| crystal | method | remark | thermochemical threshold Eth(0 K) [eV] |
|---|---|---|---|
| gas-phase dissociative electron attachment e⁻ + SiH3(SiMe3) → SiH2(SiMe3) + H⁻ | ωB97M-V//ωB97X-D3(BJ) | not checked against measurements | 3.01 |
| gas-phase reaction e + SeI3 → SeI2 + I⁺ + 2e | r2SCAN-D4//ωB97X-D3(BJ) | not checked against measurements | 11.09 |
| gas-phase dissociative ionization e⁻ + Ti(NH2)(NMe2) → Ti(NH2)⁺ + NMe2 + 2 e⁻ | CCSD(T)//ωB97X-D3(BJ) | not checked against measurements; a structure keeps a stray imaginary mode | 10.10 |
| gas-phase dissociative ionization e⁻ + InMe(NH2) → InMe⁺ + NH2 + 2 e⁻ | B2GP-PLYP-D3(BJ)//ωB97X-D3(BJ) | not checked against measurements | 8.90 |